At the DFT (PBEsol) level, Co4Cu3Ni in Immm shows an average volume per atom of 10.8 Å^3/atom.
According to r2SCAN meta-GGA, Pd<sub>6</sub>Hf<sub>4</sub>CdMg<sub>3</sub> in Pm has an avg. 1NN shell distance (Pd site) of 2.905 Å.
At the HSE12s+SOC level, AlPtZr in P-62m (uniaxially strained by -1% along [1-100]) (remark: doubtful: the average over energy may be far from the value at the Fermi level itself, and can even change the other way) shows an electronic density of states near the Fermi level (within about 0.2 eV) of 0.535 states/eV per atom.
According to TM, TeS in P6<sub>3</sub>mc has an average volume per atom of 38.1 Å^3/atom.